First-principles data

According to DFT (PBE), L21 AlRu₂Ta (external pressure of 10 GPa) has a lowest optical phonon frequency at Γ (imaginary shown as negative) of 184.8 cm⁻¹.
According to r2SCAN meta-GGA, Ag4FeSbO6 (C2/c) has a net magnetization of 0.00 μB per atom.
At the DFT (PBEsol) level, tetragonal Lu₂Ba₃S₆ (I4/mmm) shows a V/N of 28.5 Å³ per atom.
According to DFT (PBEsol), TaCoW2 (F-43m) (+1% biaxial strain in the (001) plane) (remark: not the ground state) has an average DOS within approximately ±0.2 eV of the Fermi level of 0.788 states/eV per atom, a mean Fermi speed of 2.769 10⁵ m/s, a spin polarization near the Fermi level of 3.62 %, a largest on-site spin moment of 1.232 Bohr magnetons, a strain energy E_s of 2.880 meV atom⁻¹ and an average in-plane normal stress (+ tensile, − compressive) of 3.278 GPa.
At the MACE-MPA-0 (machine-learned potential) level, rhombohedral CoMn₃O₄ (R3̄m) shows an isotropic shear modulus μ (Hill approximation) of 59.46 GPa, a Young's modulus (Voigt–Reuss–Hill average) of 159.9 GPa, a C11 of 259.0 GPa, a C12 of 133.5 GPa, a C13 of 116.5 GPa and a C33 of 290.7 GPa.
According to DFT (PBE), an ultrathin sheet of VSeTe (cell parameters taken from MoSeTe) has a conduction band minimum below the vacuum level of 5.04 eV.
At the DFT (PBEsol) level, trigonal NiCo₂Mo₂Si₄ (P3m1) (-1.5% isotropic strain within the (0001) plane) shows a strain along the (0001) plane normal of 1.374 %.
At the DFT (PBEsol) level, rock-salt MgSe (Fm3̄m) shows a directionally averaged hole effective mass (harmonic mean) of 0.342 m0.